Ti2SnN [R-3m] | rSCAN | density of states N(E) averaged over approximately EF ± 0.2 eV 0.690 states/eV per atom | mean Fermi velocity ⟨vF⟩ 3.967 10⁵ m/s
Hf2ZrTiN4 [Pmmm] | TPSS | density of states N(E) averaged over approximately EF ± 0.2 eV 0.359 states/eV per atom
CuNiSb2 [P-3m1] | HISS | density of states N(E) averaged over approximately EF ± 0.2 eV 0.282 states/eV per atom | mean Fermi velocity ⟨vF⟩ 9.252 10⁵ m/s
NbRu7 [Fmm2] | HSE06 | density of states N(E) averaged over approximately EF ± 0.2 eV 0.706 states/eV per atom
MgHfAg2 [Fm-3m] | r2SCAN | density of states N(E) averaged over approximately EF ± 0.2 eV 0.456 states/eV per atom | mean Fermi velocity ⟨vF⟩ 5.828 10⁵ m/s | Hill shear modulus 39.12 GPa | VRH Young's modulus 104.6 GPa | C11 131.9 GPa | C12 94.84 GPa
ZrAgIn [P63/mmc] | PBEsol | density of states N(E) averaged over approximately EF ± 0.2 eV 0.726 states/eV per atom | Hill shear modulus 56.29 GPa | VRH Young's modulus 144.4 GPa | Voigt-Reuss-Hill Poisson ratio ν_VRH 0.283 | speed of sound (longitudinal, polycrystalline) 4.601 km/s | transverse elastic wave velocity in the polycrystal 2.532 km/s
Zn2C [P63/mmc] | r2SCAN | density of states N(E) averaged over approximately EF ± 0.2 eV 0.327 states/eV per atom
Ca2La4Sn2CN [I4/mmm] | MS0 | density of states N(E) averaged over approximately EF ± 0.2 eV 0.311 states/eV per atom
HfAlC2 [P4/mmm], [001] axis strained uniaxially by -2.4% | PBEsol | density of states N(E) averaged over approximately EF ± 0.2 eV 0.582 states/eV per atom | mean Fermi velocity ⟨vF⟩ 4.503 10⁵ m/s | E_strain 6.621 meV atom⁻¹ | axial stress under uniaxial loading (tensile positive) -8.086 GPa
Zr2CS MAX phase, +1.5% biaxial strain parallel to (10-10) | LDA | density of states N(E) averaged over approximately EF ± 0.2 eV 0.213 states/eV per atom
Rb2In2PbSn [P4mm] | HISS (remark: doubtful) | density of states N(E) averaged over approximately EF ± 0.2 eV 0.159 states/eV per atom
Hf2ZrN [Immm] | TM | density of states N(E) averaged over approximately EF ± 0.2 eV 0.605 states/eV per atom | mean Fermi velocity ⟨vF⟩ 3.181 10⁵ m/s
MoNi3Zn2 [P4/mmm] | LDA (VWN) | density of states N(E) averaged over approximately EF ± 0.2 eV 0.603 states/eV per atom
MnSe2 [P63/mmc], in the VSe2 lattice | r2SCAN+rVV10 | density of states N(E) averaged over approximately EF ± 0.2 eV 0.313 states/eV per atom | spin polarisation near the Fermi level 97.81 % | largest atomic spin magnetic moment 3.420 Bohr magnetons; vs observed: unstrained MnSe2 (pyrite, Pa-3): ordered moment = 5 μB (for Mn)
SrCuGe [P63/mmc] | PBEsol | density of states N(E) averaged over approximately EF ± 0.2 eV 0.803 states/eV per atom | free-carrier plasma energy averaged over all directions 4.715 eV | in-plane Drude plasma frequency 5.705 eV | c-axis Drude plasma frequency 1.265 eV | direction-averaged resistivity scaling figure of merit (ρ0λ) 13.53 10⁻¹⁶ Ω m² | basal-plane ρλ 9.545 10⁻¹⁶ Ω m²
Y2Ni2Ga [Immm] | r2SCAN | density of states N(E) averaged over approximately EF ± 0.2 eV 0.628 states/eV per atom
ZrV [P4/nmm] | HSE03 | density of states N(E) averaged over approximately EF ± 0.2 eV 0.763 states/eV per atom | mean Fermi velocity ⟨vF⟩ 3.418 10⁵ m/s
VWCN [P3m1], [11-20] axis strained uniaxially by +1.6% | vdW-DF-cx | density of states N(E) averaged over approximately EF ± 0.2 eV 0.226 states/eV per atom | mean Fermi velocity ⟨vF⟩ 2.692 10⁵ m/s | E_strain 4.220 meV atom⁻¹ | axial stress under uniaxial loading (tensile positive) 8.952 GPa
Nb2Sn [Cmmm], in the Hf2Sn lattice | r2SCAN+rVV10 | density of states N(E) averaged over approximately EF ± 0.2 eV 0.620 states/eV per atom
BaAl2Zn2 [I4/mmm] | LDA | density of states N(E) averaged over approximately EF ± 0.2 eV 0.421 states/eV per atom
CaMgPd2Ga2 [P-3m1] | MS2 | density of states N(E) averaged over approximately EF ± 0.2 eV 0.393 states/eV per atom
Nb2S [P4/nmm], uniaxially strained by +3% along [110], zero transverse strain | LDA | density of states N(E) averaged over approximately EF ± 0.2 eV 0.658 states/eV per atom | E_strain 12.42 meV atom⁻¹ | axial stress under uniaxial loading (tensile positive) 8.360 GPa
Hf3TaCN3 [Pm-3m] | r2SCAN+SOC | density of states N(E) averaged over approximately EF ± 0.2 eV 0.295 states/eV per atom
TaWRu4 [Cmmm] | AM05 | density of states N(E) averaged over approximately EF ± 0.2 eV 1.113 states/eV per atom
ZrZnAl2 [P4/mmm], in the ZrAuAl2 lattice | SCAN | density of states N(E) averaged over approximately EF ± 0.2 eV 0.251 states/eV per atom
CaPtMnSi2 [I-4m2] | HSE06 | density of states N(E) averaged over approximately EF ± 0.2 eV 0.327 states/eV per atom | spin polarisation near the Fermi level 25.77 % | Hill shear modulus 56.57 GPa | VRH Young's modulus 143.5 GPa | C11 169.1 GPa | C12 52.84 GPa
Co3Ga2B2 [Cmmm], in the Co3Al2B2 lattice | HSE06 | density of states N(E) averaged over approximately EF ± 0.2 eV 0.352 states/eV per atom
Hf2GaP [Cmcm] | PBEsol | density of states N(E) averaged over approximately EF ± 0.2 eV 0.383 states/eV per atom | Hill shear modulus 61.96 GPa | VRH Young's modulus 162.1 GPa | Voigt-Reuss-Hill Poisson ratio ν_VRH 0.308 | speed of sound (longitudinal, polycrystalline) 4.579 km/s | transverse elastic wave velocity in the polycrystal 2.410 km/s
Ir3Ru [P4/mmm] | LDA | density of states N(E) averaged over approximately EF ± 0.2 eV 0.884 states/eV per atom | mean Fermi velocity ⟨vF⟩ 6.513 10⁵ m/s
SnGe2 [P-3m1], (0001) in-plane biaxial strain of +1%, no out-of-plane cell relaxation | HSE06 | density of states N(E) averaged over approximately EF ± 0.2 eV 0.037 states/eV per atom | E_strain 2.396 meV atom⁻¹ | mean in-plane normal stress in the tension-positive convention 1.394 GPa
CoCuAl2 [Pmc21] | optB88-vdW | density of states N(E) averaged over approximately EF ± 0.2 eV 0.443 states/eV per atom
Hf3Co4Zn [R-3m] | rev-vdW-DF2 | density of states N(E) averaged over approximately EF ± 0.2 eV 0.543 states/eV per atom | spin polarisation near the Fermi level 29.94 % | largest atomic spin magnetic moment 0.692 Bohr magnetons